Compound & Method & Remark & Adatom binding energy relative to the free atom (negative = bound) [eV] \\
\hline
Mo monomer on Cu(100) with a quarter of the first-layer atoms replaced by Pb & RPBE & the same calculation in r2SCAN+rVV10 missed its lab check on metal adatoms; the adatom is metastable, as it's lower once it enters or rearranges the surface; functionals disagree on its spin; the added element's arrangement is assumed & -1.919 \\